DFT results

Formula	Case	Method	Remark	Lowest harmonic frequency in the band [cm⁻¹]	Highest harmonic frequency in the band [cm⁻¹]	Vibrational wavenumber (harmonic, probing field normal to the surface) [cm⁻¹]	Harmonic frequency ω as probed by a surface-parallel IR field [cm⁻¹]
amorphous SiO2 with 4.1 OH per nm²	band of the O-H stretch of OH bonded to Si (2 modes per cell) at the reacting site before the step O-H* + SiMe3(NEt2) → O-SiMe2(NEt2)* + CH4, 1.5 nm² cell	r2SCAN+rVV10	such values missed their lab check in r2SCAN+rVV10; one small patch, and a learned potential made the glass	3831	3861	3859	3835